Formula & System & Method & Remark & Result \\
\hline
the reaction MeCpH* → (MeCp)* + H* on Si-terminated PtSi(011) (axes b < a < c) & MeCpH: 1-methylcyclopentadiene & rev-vdW-DF2 & not checked against measurements & reaction energy E$_{rxn}$, non-interacting separate adsorbates 0.16 eV \\
borophosphosilicate glass with three B and two P to 14 Si (modelled as Si28B6P4O75) & reaction Si-O + HF → Si-F + H-O of one molecule with one Si-O bond, lowest found in a search over such bonds & PBE0-D3(BJ) on r2SCAN+rVV10 geometries & the same calculation in r2SCAN+rVV10 missed its lab check on reaction energies; the glass is a bond-switching model & net reaction energy E$_{rxn}$ (reference: molecule in vacuum and empty glass matrix, negative values favorable) -0.60 eV \\
the reaction cyclo[CH2CH2CH2CHCHCH]* → chd* + H* on Al-terminated γ-TiAl(110) & chd: 1,3-cyclohexadiene & optB88-vdW//rev-vdW-DF2 & not checked against measurements & reaction energy E$_{rxn}$, non-interacting separate adsorbates 0.29 eV \\
elementary step CH$_3$NH* + * → CH$_2$NH* + H* on Mo$_3$Si(110) with Si termination & - & RPBE//rev-vdW-DF2 & not checked against measurements & reaction energy E$_{rxn}$, non-interacting separate adsorbates 0.84 eV \\
the reaction W((CH3)3CN)(N(CH3)2)* → W((CH3)3CN)* + N(CH3)2* on Si-terminated tetragonal WSi2(112) & - & r2SCAN+rVV10//rev-vdW-DF2 & this method puts whole depositions too far uphill & reaction energy E$_{rxn}$, non-interacting separate adsorbates 0.01 eV \\
a-Si$_3$N$_4$ with 4.3 NH$_2$/nm² and 4.3 NH/nm² & reaction N-H* + Ru(tmm)(CO)3 → N-Ru(CO)3(tmm·H)* (Ru(tmm)(CO)3 = tricarbonyl(trimethylenemethane)ruthenium) at a full inhibitor layer of acetic acid (bound by AcOH + NH2* → C2H3O2* + NH3; 4.3 per nm²), less one molecule per cell,, simulation cell cross-section 1.16 nm² & ωB97M-V//r2SCAN+rVV10 & not checked against measurements; its edge-sharing tetrahedra may be unusually reactive; one patch of a glass that a learned potential made; the slab has a lower form & energy of the adsorbed products relative to the separated reactants 0.30 eV \\
bare Ru(0001) & reaction [C2H5S]* + HfCl4 → Cl* + [C2H5S]HfCl3 at a full inhibitor layer of ethanethiol (bound by EtSH → C2H5S* + ½ H2; 6.3 per nm²), 1.57 nm² cell & rev-vdW-DF2//r2SCAN+rVV10 & not checked against measurements & energy of the separated products relative to the separated reactants 0.98 eV \\
CH$_3$NC(CH$_3$)NCHO* + O* → CH$_3$NC(CH$_3$)NCO* + OH* on Cu(111) & - & rev-vdW-DF2 & not checked against measurements & reaction energy E$_{rxn}$, non-interacting separate adsorbates 0.17 eV \\
reaction Al(acac)(CH3)2* → Al(acac)(CH3)* + CH3* on Al/Rh-terminated RhAl(110) & acac: acetylacetonate & rev-vdW-DF2 & this method puts whole depositions too far uphill & reaction energy E$_{rxn}$, non-interacting separate adsorbates -0.43 eV \\
decomposition of adsorbed Ta(CH$_3$CH(CH$_2$)CH$_3$)Br$_4$ into adsorbed TaBr$_4$ and adsorbed CH$_3$CH(CH$_2$)CH$_3$ on the Al-terminated (110) surface of Al$_3$Ta & - & r2SCAN+rVV10//rev-vdW-DF2 & this method puts whole depositions too far uphill & reaction energy E$_{rxn}$, non-interacting separate adsorbates -0.92 eV \\
amorphous SiO$_2$ with 4.1×10¹⁴ OH/cm² & reaction [CH2O3S]H* + RuO4 → [CH2O3S]ORuO2(OH)* at a full inhibitor layer of methanesulfonic acid (bound by MeSO3H + OH* → CH3SO3* + H2O; 3.4 per nm²), less one molecule per cell,, simulation cell cross-section 1.45 nm² & optB88-vdW//r2SCAN+rVV10 & not checked against measurements; one patch of a glass that a learned potential made; the slab has a lower form & energy of the adsorbed products relative to the separated reactants -0.67 eV \\
reaction cyclo[C(CH2CH3)CH2CH2CHCH]* → EtCpH* + H* on Ni-terminated δ-Ni2Si(100) (axes b < a < c) & EtCpH: 1-ethylcyclopentadiene & RPBE//rev-vdW-DF2 & not checked against measurements & reaction energy E$_{rxn}$, non-interacting separate adsorbates -0.18 eV \\
the reaction cyclo[C(CCH)CCHCHCHCH]* → cyclo[C(C)CCHCHCHCH]* + CH* on Mo(110) & - & optB88-vdW//rev-vdW-DF2 & not checked against measurements & reaction energy E$_{rxn}$, non-interacting separate adsorbates -0.08 eV \\
elementary step CH$_2$CO* + * → CH$_2$C* + O* on W(110) & - & r2SCAN+rVV10//rev-vdW-DF2 & not checked against measurements & reaction energy E$_{rxn}$, non-interacting separate adsorbates -1.88 eV \\
reaction Al(acac)Cl2* → AlCl2* + acac* on Al-terminated θ-CuAl2(001) & acac: acetylacetonate & RPBE//rev-vdW-DF2 & this method puts whole depositions too far uphill; an adsorbate has partly split; the surface itself rearranges & reaction energy E$_{rxn}$, non-interacting separate adsorbates 0.18 eV \\
reaction CH$_3$C(CH)OH(a) → CH$_3$C(CH)O(a) + H(a) on RhSi(011) in the MnP structure with Si termination (axes b < a < c) & - & rev-vdW-DF2 & not checked against measurements & reaction energy E$_{rxn}$, non-interacting separate adsorbates -0.85 eV \\